Simulation summary

amorphous InGaZnO4 of low density (5.53 g/cm³), In atom (bonded to 5 O; 3.29 Å from the defect) at an O vacancy holding two H (charge 0; as two H on metals; the missing O was bonded to 1 In, 1 Ga and 1 Zn; nearest metals Zn at 2.6 Å, In at 2.6 Å, Ga at 2.7 Å, Zn at 2.9 Å and Zn at 3.2 Å)
functional: HSE06 on r2SCAN geometries
remark: such values missed their lab check, which had only other elements; a learned potential made the glass
¹¹⁵In quadrupole coupling C_Q (eQV_zz/h): 265 MHz

amorphous InGaO_x (In/Ga = 1/1), In atom (neighbours O at 2.09, 2.14, 2.14, 2.19 and 2.28 Å; nearest metal In at 3.03 Å; 3.03 Å from the defect) at interstitial H (charge +1; as a hydroxyl; nearest metals In at 2.6 Å, In at 2.7 Å, In at 2.7 Å, In at 3.0 Å and Ga at 3.0 Å)
functional: HSE06 on r2SCAN geometries
remark: such values missed their lab check, which had only other elements; a learned potential made the glass; includes a lasting rearrangement of the glass
¹¹⁵In quadrupole coupling C_Q (eQV_zz/h): 273 MHz
quadrupole asymmetry parameter η: 0.58